Calculated properties

Q: What does r2SCAN+rVV10 give for a surface W atom (bonded to 10 W, and to F of the adsorbate; 0.1 Å above the adsorbate-free surface's top heavy atom; one of 3 alike) beside intact adsorbed WF6 on clean W(110) surface (coverage 0.88 per nm²) (remark: at best metastable, as a reacted form is lower)?
A: The shortest bond length W-W is 2.68 Å, the longest bond length W-W is 3.20 Å and the bond length W-F (to the adsorbate) is 2.10 Å.